Simulation summary

We ran rVV10 on chromium incorporated on the bismuth sublattice (next to 3 Bi) in Bi$_3$STe$_2$ [No. 164] (sublattice concentration 1/18) (remark: doubtful: the moment doesn't fit the electron count, so bands are partly filled on this k-mesh) and found that its total magnetic moment per cell is 3.222 Bohr magnetons and its highest spin moment of any atom is 3.628 Bohr magnetons.